Computed values

With LAK on r²SCAN geometries, we obtain for an O atom (bonded to 1 Ga and 3 Zn; to 1 Ga and 2 Zn without the defect; 3.22 Å from the defect) at an O vacancy (charge 0; the missing O was bonded to 1 In, 2 Ga and 1 Zn; nearest metals Zn at 1.7 Å, Ga at 1.8 Å, Ga at 1.9 Å, In at 2.5 Å and Zn at 3.7 Å) in low-density amorphous InGaZnO4 (5.24 g/cm³) (remark: such values missed their lab check; a learned potential made the glass; the sign means little, as η is near 1) a C_Q (e²qQ/h) of ¹⁷O of -1.42 MHz.